Computed values

Task: estimate the PBEsol+DMFT result for LaScTiRuO$_6$ [R3].
Answer: highest long-lived on-site d-electron moment in the paramagnetic (PM) phase 0.000 Bohr magnetons and largest equal-time local magnetic moment of any d shell 1.137 Bohr magnetons

Task: estimate the PBEsol+DMFT result for RbCrVCl$_6$ [P312].
Answer: highest long-lived on-site d-electron moment in the paramagnetic (PM) phase 3.005 Bohr magnetons and largest equal-time local magnetic moment of any d shell 3.125 Bohr magnetons

Q: What does PBEsol+DMFT give for vanadium(IV) selenide [R3m]?
A: The highest long-lived on-site d-electron moment in the paramagnetic (PM) phase is 0.577 Bohr magnetons, the largest equal-time local magnetic moment of any d shell is 1.862 Bohr magnetons and the quasiparticle mass enhancement is 1.603.

Task: estimate the PBEsol+DMFT result for CaNi$_2$RuO$_6$ [R3].
Answer: highest long-lived on-site d-electron moment in the paramagnetic (PM) phase 2.168 Bohr magnetons and largest equal-time local magnetic moment of any d shell 2.578 Bohr magnetons